Formula & Theory & Result \\
\hline
P dopant occupying Si site 2 in layer 3 of an amorphous Ti$_{0.50}$(Si,Ge)0.50 contact to Si$_{0.5}$Ge$_{0.5}$ (2 Ge and 2 Si nearest neighbors, sample 9) & r²SCAN (VASP, relaxed, k points: 4) & E$_{seg}$ relative to the bulk -0.18 eV; electron Schottky barrier shift Δφ$_{Bn}$ -0.391 eV; extra volume due to the impurity atom 3.48 Å3 \\
phosphorus dopant replacing silicon at site 1 of atomic plane 4 (coordinated by 4 Si) at the interface between silicon and amorphous Co$_{0.50}$Si$_{0.50}$, sample 2 & a tunnelling model on r²SCAN (VASP, relaxed) & log₁₀ of contact resistivity ρ$_{c}$ in Ω-cm² -9.46 \\
+1.5%-strained Ru(1 ML)/Re(0001) surface with adsorbed oxygen & the mean of r²SCAN and BEEF-vdW & oxygen adsorption energy (θ = 1/4 ML) -3.01 eV; differential O adsorption energy from 1/4 to 1/2 ML -2.30 eV; energy of adsorption of additional oxygen from 1/2 up to 1 monolayer coverage -1.84 eV; vertical vibrational frequency of oxygen at a coverage of 1/4 monolayer 459 cm⁻¹; energy cost of switching the first and second atomic layers with O on the surface -0.084 eV per atom \\
O hopping along C(for Si²⁺)-CH2(for O)-C(for Si⁴⁺) at a Si(001)/SiO2 interface, model B (across 30: Si-O-Si 160°) & PET-MAD (a learned potential) & net energy change on hopping -0.581 eV; migration barrier 2.23 eV \\
boron dopant replacing silicon at site 1 of atomic plane 2 (coordinated by 4 Si) at the interface between silicon and amorphous Ti$_{0.50}$Si$_{0.50}$, sample 23 & HSE06+SOC & E$_{seg}$ relative to the bulk -0.877 eV; electron Schottky barrier shift Δφ$_{Bn}$ 0.228 eV \\
oxygen on a monolayer of Mg on Ru(0001) at +10% strain & PET-MAD (a learned potential) & oxygen adsorption energy (θ = 1/4 ML) -5.09 eV; differential O adsorption energy from 1/4 to 1/2 ML -4.95 eV; energy of adsorption of additional oxygen from 1/2 up to 1 monolayer coverage -4.24 eV; vertical vibrational frequency of oxygen at a coverage of 1/4 monolayer 364 cm⁻¹ \\
O-covered Ni–Co–Ni(111) surface under a strain of +5% & PET-MAD (a learned potential) & oxygen adsorption energy (θ = 1/4 ML) -3.66 eV; differential O adsorption energy from 1/4 to 1/2 ML -2.99 eV; energy of adsorption of additional oxygen from 1/2 up to 1 monolayer coverage -1.54 eV; vertical vibrational frequency of oxygen at a coverage of 1/4 monolayer 472 cm⁻¹ \\
SiCl(CH$_{3}$) + H$_{3}$CH$_{2}$Si–F insertion reaction & OrbMol (a learned potential, on PBE0 structures) & complex binding energy 25.29 kJ/mol; insertion TS energy relative to isolated reactants 25.53 kJ/mol; reaction energy ΔE -177.13 kJ/mol \\
Si⁰–Si²⁺–O migration pathway for lithium at the interface between (001) silicon and SiO$_{2}$ (strain +6.0%, charge state +1, model A, entry 20: Si–Si = 2.36 Å, Si–O–Si = 139°) & HSE06 (CP2K, on relaxed structures) & net energy change on hopping -0.845 eV; migration barrier 0.0853 eV \\
Σ19(331) grain boundary in Cu with S for its tight atom, in a 2-fold cell & PET-MAD (a learned potential) & segregation energy per defect -0.497 eV; grain boundary energy per unit area 0.626 J m⁻²; grain boundary expansion 0.725 angstrom \\
O-covered Ni–Ir–Ni(111) surface under a strain of +7% & BEEF-vdW (VASP) & oxygen adsorption energy (θ = 1/4 ML) -2.47 eV; differential O adsorption energy from 1/4 to 1/2 ML -1.79 eV; energy of adsorption of additional oxygen from 1/2 up to 1 monolayer coverage -0.494 eV; change in surface work function upon adsorption of 1/4 ML 0.88 eV; vertical vibrational frequency of oxygen at a coverage of 1/4 monolayer 427 cm⁻¹ \\
S-doped Ru (10$\bar{1}$4) GB (substitutional, tight site) & r²SCAN (our DFT code, on a learned potential's structure) & specific resistance 0.6847 fΩ m² \\
(11$\bar{2}$4) Ru GB with C solute in interstitial void 1 & LDA (CP2K, on a learned potential's structure) & specific resistance 0.6142 fΩ m² \\
a (10-14) grain boundary in Ru with O in hole 1 & PET-MAD (a learned potential) & segregation energy per defect -2.09 eV; grain boundary energy per unit area 0.341 J m⁻²; grain boundary expansion 0.418 angstrom \\
chemisorbed O on 1 ML Rh/Ir(111) after dosing 10 L of O$_{2}$ at 450 K & kinetic Monte Carlo on PET-MAD (a learned potential) & O coverage 0.67 ML \\
Sn_Ge at the a-Ti$_{0.50}$(Si,Ge)0.50/Si$_{0.5}$Ge$_{0.5}$ contact (plane 4, site 5, 1 Ge + 3 Si neighbours, wide sample 3) & r²SCAN (VASP, relaxed) & E$_{seg}$ relative to the bulk 0.0384 eV; electron Schottky barrier shift Δφ$_{Bn}$ -0.00802 eV; extra volume due to the impurity atom 5.30 Å3 \\